Computed values

When a P-on-Se substitution (site 3 of 7) in ordered GaTe0.125Se0.875 in P1, no. 1 (1/14 substitution) is calculated with r²SCAN+D3(BJ), the lattice parameter along the a axis is 3.810 angstrom, the b lattice parameter is 6.590 angstrom, the cell length c is 16.23 angstrom, the ⟨d⟩ from the doped site to its 3 NNs is 2.326 angstrom and the ΔV_atom/V_atom is -2.220 %.
We ran DFT (r2SCAN) on a Sb-on-B substitution in zincblende boron phosphide (1/27 substitution) and found that its lattice parameter along the a axis is 4.587 angstrom, its ⟨d⟩ from the doped site to its 4 NNs is 2.373 angstrom and its ΔV_atom/V_atom is 3.344 %.
When a vanadium-on-Si substitution in monoclinic Cu2S3Si (doped with 12.5% vanadium) is calculated with hybrid DFT (HSE06), the lattice parameter along the a axis is 6.361 angstrom, the b lattice parameter is 11.23 angstrom, the cell length c is 6.325 angstrom, the ⟨d⟩ from the doped site to its 4 NNs is 2.247 angstrom and the ΔV_atom/V_atom is 0.493 %.
We ran DFT (PBEsol) on Ba substituting for Cs in CsFeF4 in Pbcm (1 in 4) (remark: not the ground state) and found that its lattice parameter along the a axis is 6.254 angstrom, its b lattice parameter is 7.833 angstrom, its cell length c is 7.850 angstrom, its ⟨d⟩ from the doped site to its 11 NNs is 3.015 angstrom and its ΔV_atom/V_atom is -3.207 %.
When a P-on-Te substitution (4-fold site) in Nb3Sb2Te5 in I-43m, no. 217 (1/20 substitution) is calculated with DFT (r2SCAN), the lattice parameter along the a axis is 9.858 angstrom, the ⟨d⟩ from the doped site to its 4 NNs is 2.792 angstrom and the ΔV_atom/V_atom is -1.105 %.
When F5NaORb2Zr in I4mm, no. 107 is calculated with DFT (r2SCAN), the lattice parameter along the a axis is 6.123 angstrom, the cell length c is 8.753 angstrom, the density ρ is 4.009 g/cm3, the average nearest-neighbor distance is 2.251 angstrom and the shortest interatomic distance is 1.858 angstrom.
We ran DFT (r2SCAN) on C4Nb4TiW in P-1, no. 2 and found that its lattice parameter along the a axis is 3.129 angstrom, its b lattice parameter is 5.417 angstrom and its cell length c is 7.599 angstrom.
We ran r²SCAN+D3(BJ) on a Sb-on-Se substitution (next to 1 Mo and 2 Nb) in Mo3NbS6Se2 in Pm, no. 6 (1/4 substitution) and found that its lattice parameter along the a axis is 5.618 angstrom, its b lattice parameter is 3.194 angstrom, its cell length c is 12.78 angstrom, its ⟨d⟩ from the doped site to its 3 NNs is 2.875 angstrom and its ΔV_atom/V_atom is 1.404 %.
When a Sb-on-Te substitution (site 1 of 3) in Cd5MgTe6 in P-4m2, no. 115 (1/12 substitution) is calculated with DFT (r2SCAN), the lattice parameter along the a axis is 4.582 angstrom, the cell length c is 19.96 angstrom, the ⟨d⟩ from the doped site to its 4 NNs is 2.795 angstrom and the ΔV_atom/V_atom is -0.240 %.
When a Co-on-Ga substitution (6-fold site) in a sheet of gallium sesquisulfide (1/16 substitution) is calculated with DFT (r2SCAN), the lattice parameter along the a axis is 3.615 angstrom, the b lattice parameter is 5.928 angstrom, the thickness d from the bottommost to the topmost atom is 6.826 angstrom, the ⟨d⟩ from the doped site to its 6 NNs is 2.331 angstrom and the relative variation of the area per atom is -1.014 %.
We ran DFT (r2SCAN) on tetragonal yttrium oxychloride in P4/nmm, no. 129 and found that its lattice parameter along the a axis is 3.894 angstrom and its cell length c is 6.683 angstrom. When it is measured, a = 3.903, c = 6.597 Å (PbFCl type).
When Ta2NiAl3 in P63/mmc is calculated with DFT (r2SCAN), the lattice parameter along the a axis is 5.088 angstrom, the cell length c is 7.804 angstrom, the density ρ is 9.519 g/cm3, the average nearest-neighbor distance is 2.577 angstrom and the shortest interatomic distance is 2.447 angstrom.
We ran DFT (r2SCAN) on an Al-on-Ni substitution in Ag3LaNi2 in P6/mmm, no. 191 (1/12 substitution) and found that its lattice parameter along the a axis is 5.435 angstrom, its cell length c is 4.293 angstrom and its ΔV_atom/V_atom is 1.245 %.
We ran DFT (r2SCAN) on P substituting for Se (site 5 of 5) in SnGe5SSe5 in Pm (1 in 10) and found that its lattice parameter along the a axis is 6.761 angstrom, its b lattice parameter is 3.890 angstrom, its cell length c is 10.58 angstrom, its ⟨d⟩ from the doped site to its 3 NNs is 2.466 angstrom and its ΔV_atom/V_atom is -3.406 %.
When Heusler InMgNi2 in Fm-3m, no. 225 is calculated with DFT (r2SCAN), the lattice parameter along the a axis is 6.118 angstrom, the density ρ is 7.441 g/cm3, the average nearest-neighbor distance is 2.649 angstrom and the shortest interatomic distance is 2.649 angstrom. Measurements on it find a = 6.167 Å (Cu2MnAl type).
We ran DFT (r2SCAN) on a Ni-on-Co substitution in Al9CoMoRu in R3, no. 146 (1/4 substitution) and found that its lattice parameter along the a axis is 4.867 angstrom, its cell length c is 25.38 angstrom and its ⟨d⟩ from the doped site to its 12 NNs is 2.679 angstrom.
We ran DFT (r2SCAN) on ordered Ta0.25Nb0.75As0.5P0.5 in P1, no. 1 and found that its lattice parameter along the a axis is 3.380 angstrom, its b lattice parameter is 6.271 angstrom and its cell length c is 6.814 angstrom.
We ran DFT (r2SCAN) on Ta2WAl in P4/mmm and found that its lattice parameter along the a axis is 3.334 angstrom and its cell length c is 6.037 angstrom.
When Sb substituting for Zn in Hg3ZnS4 in P-43m (1 in 4) is calculated with DFT (r2SCAN), the lattice parameter along the a axis is 5.861 angstrom, the ⟨d⟩ from the doped site to its 4 NNs is 2.663 angstrom and the ΔV_atom/V_atom is 3.888 %.
We ran DFT (r2SCAN) on As2In3P in Cm, no. 8 and found that its lattice parameter along the a axis is 15.83 angstrom, its b lattice parameter is 4.265 angstrom and its cell length c is 10.18 angstrom.
We ran hybrid DFT (HSE06) on a Se-on-Al substitution in magnesium aluminum oxide in Cmcm, no. 63 (1/12 substitution) and found that its lattice parameter along the a axis is 2.810 angstrom, its b lattice parameter is 9.234 angstrom, its cell length c is 9.524 angstrom, its ⟨d⟩ from the doped site to its 6 NNs is 2.198 angstrom and its ΔV_atom/V_atom is 3.991 %.
We ran r²SCAN+D3(BJ) on Pb substituting for Sb (3-fold site) in InSb2Se3 in P-3m1 (1 in 12) and found that its lattice parameter along the a axis is 4.045 angstrom, its ⟨d⟩ from the doped site to its 3 NNs is 2.974 angstrom and its ΔV_atom/V_atom is -0.398 %.
We ran DFT (r2SCAN) on Al substituting for Zn (4-fold site) in Sr3Cu3Zn8 in Immm (6.25% Al) and found that its lattice parameter along the a axis is 4.319 angstrom, its b lattice parameter is 10.51 angstrom, its cell length c is 12.36 angstrom, its ⟨d⟩ from the doped site to its 4 NNs is 2.588 angstrom and its ΔV_atom/V_atom is 0.629 %.
When Ni substituting for Pd (next to 4 Cu, 5 Pd and 3 Y) in Y2Pd5Cu5 in Pmmm (1 in 10) is calculated with DFT (r2SCAN), the lattice parameter along the a axis is 4.284 angstrom, the b lattice parameter is 4.983 angstrom, the cell length c is 8.896 angstrom, the ⟨d⟩ from the doped site to its 12 NNs is 2.735 angstrom and the ΔV_atom/V_atom is -1.366 %.